Simulation summary

ScAgTe₂ (space group P3̄m1, no. 164) by r2SCAN+D3(BJ) -> formation energy -0.94 eV per atom
Ti₃Fe₆In₂Ga (space group Immm, no. 71) by PBEsol -> calculated band gap 0.00 eV
AuAg (space group R-3m) by r2SCAN -> lattice constant a 2.916 Å, lattice constant c 14.16 Å, density 14.56 g/cm³, mean distance to the nearest neighbour 2.900 Å
AgY2Sc (space group P4/mmm) by HSE06 -> density of states within about 0.2 eV of the Fermi level 1.146 states/eV per atom, mean Fermi velocity 2.171 10⁵ m/s
MgHg2Zn2Se5 (space group I-4m2) by SCAN (remark: doubtful: it includes the strain energy of another functional's geometry) -> formation energy -0.66 eV per atom
BaSrMnWO6 (space group F-43m) by HSE12s -> calculated band gap 2.97 eV
LaScNi₄In₂ (space group P6̄m2, no. 187) by GAM -> calculated band gap 0.00 eV
YNiBi (space group P6₃/mmc, no. 194) by PET-OMat-S (machine-learned potential) -> elastic constant C44 40.43 GPa, Poisson's ratio (Hill average) 0.370, longitudinal speed of sound in a polycrystal 3.456 km/s, transverse speed of sound in a polycrystal 1.569 km/s, elastic Debye temperature 186.9 K
Ti₄BN₃ (space group Pm3̄m, no. 221), lattice fixed to that of Hf₄BN₃ by PBEsol+DMFT -> largest lasting moment of a d shell in the paramagnet 0.258 μB, largest instantaneous moment of a d shell 1.483 μB, mass enhancement of the quasiparticles 1.259
CdCN₂ (space group R3̄m, no. 166), sheared by +1.2% between the [112̄0] and [11̄00] axes by LDA -> calculated band gap 2.19 eV
CsHg₂GaSe₄ (space group I222, no. 23) by PET-OMAD-S (machine-learned potential) -> volume 31.3 Å³ per atom
Au₂AsPS₈ (space group C2, no. 5) by vdW-DF2 (remark: doubtful) -> hole mass (harmonic mean over directions) 1.945 m_e